First-principles data

compound  case  method  remark  reverse activation barrier from the separately adsorbed products [eV]  energy of the transition state relative to the gas-phase reactant [eV]
H2* → 2 H* over MeCp-covered Ir(211) at a MeCp density of 2.2 nm⁻²  1.82 nm² cell  RPBE//rev-vdW-DF2  the barrier may be too high, as the path starts above the reactants' lowest state; the saddle is mainly another motion than the bond's breaking  1.41  0.87